According to LDA, Ba2CoLiN (P4/mmm) (on the lattice of Ba2CoAgN) has a density of states within about 0.2 eV of the Fermi energy of 0.540 states/eV per atom and a maximum site-projected spin moment of 0.000 μB. According to rev-vdW-DF2, InGaS2Se (Cmc21) has a calculated band gap of 1.18 eV.